Formula & Space group & Case & Theory & Remark & E$_{ad}$ of N using r²SCAN [eV] \\
\hline
Ni$_3$Si$_4$ & C2/m & slab: large & r2SCAN meta-GGA & −0.44 eV and +0.16 eV on other faces & -0.36 \\